DFT results

crystal & space group & case & theory & remark & result \\
\hline
4H-SiC & P63mc & Co on Si's site, 4H polytype, charge 0, spin 1/2, on the hexagonal site of Si, about Cs symmetry, nucleus: C with 3 Si at 1.85 Å and 1 Co at 1.96 Å, 1.96 Å from the atom with the most spin & PBEsol on HSE06 geometries & may be spin-contaminated & ¹³C isotropic hyperfine parameter a$_{iso}$ 36.2 MHz; ¹³C anisotropic hyperfine parameter b (A∥ = a + 2b) 12.7 MHz; site spin magnetisation (Voronoi-cell integration) 0.134 electrons \\
reaction LuBr(g) → Lu(g) + Br(g) & - & - & r2SCAN-D4//ωB97X-D3(BJ) & not checked against measurements; includes a large, rough spin-orbit shift; an atom's spin-orbit lowering may be too small & bond dissociation energy at 0 K 4.79 eV \\